Calculated properties

We ran r2SCAN+U on CuCoF5 (#15) and found that its shear modulus of elasticity is 26.4 GPa, its E-modulus is 63.8 GPa, its Poisson ratio is 0.21, its crystallographic density D_x is 4.12 g/cm³, its bulk modulus is 34.1 GPa and its A^U is 8.5.
When Gd2MgGe2 (#127) is calculated with r2SCAN, the shear modulus of elasticity is 57.8 GPa, the E-modulus is 138 GPa, the Poisson ratio is 0.19, the crystallographic density D_x is 7.01 g/cm³, the bulk modulus is 74.6 GPa and the A^U is 0.46.
We ran r2SCAN+rVV10 on C16H13ClN2S (P-1) and found that its shear modulus of elasticity is 5.1 GPa, its E-modulus is 13.2 GPa, its Poisson ratio is 0.30, its crystallographic density D_x is 1.50 g/cm³, its bulk modulus is 9.7 GPa and its A^U is 7.6.
When BaMgAg2Au (#44) is calculated with r2SCAN, the shear modulus of elasticity is 14.6 GPa, the E-modulus is 40.0 GPa, the Poisson ratio is 0.37, the crystallographic density D_x is 7.66 g/cm³, the bulk modulus is 50.0 GPa and the A^U is 0.35.
When Cs4KHg3F12 (#229) is calculated with r2SCAN, the shear modulus of elasticity is 15.0 GPa, the E-modulus is 40.4 GPa, the Poisson ratio is 0.35, the crystallographic density D_x is 5.84 g/cm³, the bulk modulus is 44.2 GPa and the A^U is 0.29.
We ran r2SCAN on Ti2Nb2C3 (C2/m) and found that its shear modulus of elasticity is 135 GPa, its E-modulus is 336 GPa, its Poisson ratio is 0.25, its crystallographic density D_x is 6.25 g/cm³, its bulk modulus is 218 GPa and its A^U is 0.17.
We ran r2SCAN on Sc3RhAl3Sn2 (#189) and found that its shear modulus of elasticity is 64.2 GPa, its E-modulus is 157 GPa, its Poisson ratio is 0.22, its crystallographic density D_x is 5.28 g/cm³, its bulk modulus is 94.0 GPa and its A^U is 0.18.
When Li2Ni3(P2O7)2 (#14) is calculated with r2SCAN+U, the shear modulus of elasticity is 52.5 GPa, the E-modulus is 132 GPa, the Poisson ratio is 0.26, the crystallographic density D_x is 3.63 g/cm³, the bulk modulus is 90.7 GPa and the A^U is 0.49.
As measured, Y(OH)3 (P63/m) has a density of 3.81 g/cm³ (hexagonal). We ran r2SCAN on hexagonal Y(OH)3 (P63/m) and found that its shear modulus of elasticity is 35.0 GPa, its E-modulus is 92.0 GPa, its Poisson ratio is 0.31, its crystallographic density D_x is 3.85 g/cm³, its bulk modulus is 79.4 GPa and its A^U is 0.23.
We ran r2SCAN on Ba8Au3 (R-3) and found that its shear modulus of elasticity is 5.4 GPa, its E-modulus is 14.3 GPa, its Poisson ratio is 0.32, its crystallographic density D_x is 5.20 g/cm³, its bulk modulus is 12.1 GPa and its A^U is 2.7.
We ran r2SCAN on Mg4Rh7As6 (#229) and found that its shear modulus of elasticity is 70.1 GPa, its E-modulus is 182 GPa, its Poisson ratio is 0.30, its crystallographic density D_x is 7.96 g/cm³, its bulk modulus is 149 GPa and its A^U is 0.00.
When MgCu4Au5 (#123) is calculated with r2SCAN, the shear modulus of elasticity is 24.5 GPa, the E-modulus is 69.2 GPa, the Poisson ratio is 0.42, the crystallographic density D_x is 13.9 g/cm³, the bulk modulus is 137 GPa and the A^U is 37.
Experiment gives Bi3TaO7 (phase not stated) a density of 9.327 g/cm³ (from XRD lattice parameters). When Bi3TaO7 (P-1) is calculated with r2SCAN, the shear modulus of elasticity is 49.2 GPa, the E-modulus is 124 GPa, the Poisson ratio is 0.25, the crystallographic density D_x is 9.30 g/cm³, the bulk modulus is 77.6 GPa and the A^U is 1.3.
When MgMn5Ti(PO4)6 (P1) is calculated with r2SCAN+U, the shear modulus of elasticity is 39.3 GPa, the E-modulus is 104 GPa, the Poisson ratio is 0.33, the crystallographic density D_x is 3.33 g/cm³, the bulk modulus is 95.6 GPa and the A^U is 0.68.
When Rh3SiB (#11) is calculated with r2SCAN, the shear modulus of elasticity is 65.3 GPa, the E-modulus is 179 GPa, the Poisson ratio is 0.37, the crystallographic density D_x is 9.61 g/cm³, the bulk modulus is 232 GPa and the A^U is 2.5.
When Pb3O2I2 (Pnma) is calculated with r2SCAN+rVV10, the shear modulus of elasticity is 10.5 GPa, the E-modulus is 27.5 GPa, the Poisson ratio is 0.31, the crystallographic density D_x is 7.57 g/cm³, the bulk modulus is 22.3 GPa and the A^U is 1.5.